First-principles data

Calculations on the symmetric tilt grain boundary (201)[010] of C11b-type WSi2 with PBEsol + Landauer transport (remark: the same calculation in r2SCAN missed its lab check on pure metals' clean boundaries; a lower structure may exist; sensitive to the cell, as the crystal has few channels) yield an area-specific resistance of 5.62 fΩ m², a ⟨R⟩, average electron reflection probability of 45.0 % and a ballistic Landauer conductance per unit area of 0.07995 ×10¹⁵ S/m².
Calculations on bcc-Nb ATGB Σ3 (55-4)/(-1-18) (tilt axis [1-10]) with PBEsol + Landauer transport (remark: the same calculation in r2SCAN missed its lab check) yield an area-specific resistance of 0.465 fΩ m², a mean reflection coefficient for electrons arriving from the (55-4) grain of 46.5 %, a mean reflection coefficient for electrons arriving from the (-1-18) grain of 47.9 % and a ballistic Landauer conductance per unit area of 1.014 ×10¹⁵ S/m².
With PBEsol + Landauer transport, we obtain for the bcc Mo(110) / L12 Ni3Si(111) junction (bottom-to-top order, 12:4 surface-cell match, maximum strain 2.5%, 7° twist between close-packed rows of successive crystals) (remark: the same calculation in r2SCAN missed its lab check on sharp joins of pure metals; an idealized interface) an area-specific resistance of 5.49 fΩ m², a ⟨R⟩ for electrons impinging from the bottom Mo lead of 89.1 %, a mean interface reflection probability for electrons from the upper Ni3Si of 53.9 % and a ballistic Landauer conductance per unit area of 0.1303 ×10¹⁵ S/m².
Calculations on the bcc Mo(110) / Pnma Rh2Si(010) junction (bottom-to-top order, 6:1 surface-cell match, maximum strain 2.4%, 5° twist between close-packed rows of successive crystals) with PBEsol + Landauer transport (remark: the same calculation in r2SCAN missed its lab check on sharp joins of pure metals; an idealized interface) yield an area-specific resistance of 2.47 fΩ m², a ⟨R⟩ for electrons impinging from the bottom Mo lead of 79.1 %, a mean interface reflection probability for electrons from the upper Rh2Si of 48.2 % and a ballistic Landauer conductance per unit area of 0.2575 ×10¹⁵ S/m².
With PBEsol + Landauer transport, we obtain for the Σ53 (720)[001] symmetric tilt grain boundary in fcc Cu (remark: the same calculation in r2SCAN missed its lab check) an area-specific resistance of 0.138 fΩ m², a ⟨R⟩, average electron reflection probability of 13.6 % and a ballistic Landauer conductance per unit area of 0.9868 ×10¹⁵ S/m².
With r2SCAN + Landauer transport, we obtain for the Σ11 (441)/(-2-25)[1-10] asymmetric tilt grain boundary in CsCl-type NiAl (remark: this method missed its lab check on pure metals' clean boundaries) an area-specific resistance of 0.738 fΩ m², a mean reflection coefficient for electrons arriving from the (441) grain of 43.6 %, a mean reflection coefficient for electrons arriving from the (-2-25) grain of 43.1 % and a ballistic Landauer conductance per unit area of 0.5868 ×10¹⁵ S/m².
With r2SCAN + Landauer transport, we obtain for the Σ3 (771)/(113)[1-10] asymmetric tilt grain boundary in rock-salt TiN (remark: this method missed its lab check on pure metals' clean boundaries; may not be converged) an area-specific resistance of 1.26 fΩ m², a mean reflection coefficient for electrons arriving from the (771) grain of 61.6 %, a mean reflection coefficient for electrons arriving from the (113) grain of 60.7 % and a ballistic Landauer conductance per unit area of 0.4860 ×10¹⁵ S/m².
Calculations on the S-decorated C54 TiSi2(001)/C54 TiSi2(001) interface (6.8 S atoms nm⁻²) (bottom-to-top sequence, in-plane close-packed directions aligned, indexed with a < b < c) with LAK + Landauer transport (remark: the same calculation in r2SCAN missed its lab check on sharp joins of pure metals; an idealized interface; a lower structure may exist) yield an area-specific resistance of 2.59 fΩ m², a ⟨R⟩, average electron reflection probability of 58.5 % and a ballistic Landauer conductance per unit area of 0.2254 ×10¹⁵ S/m².
Calculations on the Σ25 (710)[001] symmetric tilt grain boundary in bcc Ta with LAK + Landauer transport (remark: the same calculation in r2SCAN missed its lab check) yield an area-specific resistance of 0.490 fΩ m², a ⟨R⟩, average electron reflection probability of 45.3 % and a ballistic Landauer conductance per unit area of 0.9257 ×10¹⁵ S/m².
With r2SCAN + Landauer transport, we obtain for the MnP-type NiSi 47° (-1 0 1)/(0 0 -1) asymmetric GB (remark: this method missed its lab check on pure metals' clean boundaries; may depend on the cell's size; may not be converged) an area-specific resistance of 2.36 fΩ m², a mean reflection coefficient for electrons arriving from the (-1 0 1) grain of 61.4 %, a mean reflection coefficient for electrons arriving from the (0 0 -1) grain of 53.3 % and a ballistic Landauer conductance per unit area of 0.2429 ×10¹⁵ S/m².
Calculations on a slab of Ti-terminated rocksalt TiN(111) (7 atomic layers) sandwiched between two C11b WSi2(110) electrodes (lowest layer named first, shared in-plane supercell holding 3:7:3 surface cells, peak strain 1%, angle between close-packed rows across the lower interface 19°, across the upper 19°) with r2SCAN + Landauer transport (remark: this method missed its lab check on sharp joins of pure metals; an idealized interface; sensitive to the cell, as the crystal has few channels) yield an area-specific resistance of 8.97 fΩ m², a ⟨R⟩, average electron reflection probability of 55.1 % and a ballistic Landauer conductance per unit area of 0.06140 ×10¹⁵ S/m².
With PBEsol + Landauer transport, we obtain for the Σ59 (7-13)[11-2] symmetric tilt grain boundary in fcc Al (remark: the same calculation in r2SCAN missed its lab check) an area-specific resistance of 0.315 fΩ m², a ⟨R⟩, average electron reflection probability of 32.1 % and a ballistic Landauer conductance per unit area of 1.021 ×10¹⁵ S/m².
Calculations on the Σ53 (6-41)[11-2] symmetric tilt grain boundary in fcc Ir with PBEsol + Landauer transport (remark: the same calculation in r2SCAN missed its lab check) yield an area-specific resistance of 0.534 fΩ m², a ⟨R⟩, average electron reflection probability of 52.2 % and a ballistic Landauer conductance per unit area of 0.9781 ×10¹⁵ S/m².
Calculations on the (11-22)[1-100] symmetric tilt grain boundary in hcp Os with r2SCAN + Landauer transport (remark: this method missed its lab check) yield an area-specific resistance of 0.542 fΩ m², a ⟨R⟩, average electron reflection probability of 42.8 % and a ballistic Landauer conductance per unit area of 0.7903 ×10¹⁵ S/m².
With PBEsol + Landauer transport, we obtain for the asymmetric 21.8° grain boundary (1 -5 3)/(1 -17 5) (Σ21) in bcc W (remark: the same calculation in r2SCAN missed its lab check) an area-specific resistance of 1.23 fΩ m², a mean reflection coefficient for electrons arriving from the (1 -5 3) grain of 52.8 %, a mean reflection coefficient for electrons arriving from the (1 -17 5) grain of 54.5 % and a ballistic Landauer conductance per unit area of 0.4347 ×10¹⁵ S/m².
Calculations on the face-centred cubic Cu(111) contact with a 11-atomic-layer rocksalt-structure TiN(111) interlayer, N-terminated (bottom-to-top order, 13:9:13 commensurate interface supercell (surface cells per layer), max. strain 1%, layer-to-layer twist of close-packed rows 14°, then 14°, top and bottom electrodes aligned) with r2SCAN + Landauer transport (remark: this method missed its lab check on sharp joins of pure metals; an idealized interface) yield an area-specific resistance of 2.75 fΩ m², a ⟨R⟩, average electron reflection probability of 75.4 % and a ballistic Landauer conductance per unit area of 0.2744 ×10¹⁵ S/m².